formula  space group  system  functional  result
Ti4C2SiSn  P-6m2  -  PBEsol  electronic DOS in a window of about ±0.2 eV centered on the Fermi energy 0.400 states/eV per atom; shear modulus (VRH average) 115.7 GPa; VRH-averaged elastic modulus E 280.2 GPa; second-order elastic constant C11 303.7 GPa; second-order elastic constant C12 77.91 GPa; second-order elastic constant C13 96.67 GPa
ZrS2  R-3m  +1.5% biaxial strain parallel to (0001)  r2SCAN+D3(BJ)  strain energy 4.994 meV/atom; ⟨σ_∥⟩ (tension positive) 2.312 GPa